Simulation summary

At the LAK on r2SCAN geometries level, a Ga atom (bonded to 4 O; to 5 O without the defect; 2.34 Å from the defect) at an O vacancy (charge 0; the missing O was bonded to 1 In, 2 Ga and 1 Zn; nearest metals In at 1.2 Å, Ga at 1.7 Å, Ga at 2.3 Å, Zn at 2.6 Å and In at 3.6 Å) in non-crystalline InGaZnO4 formed by cooling at 270 kelvin per picosecond (remark: such values missed their lab check; a learned potential made the glass) shows a gallium-71 quadrupolar coupling C_Q of 22.3 MHz.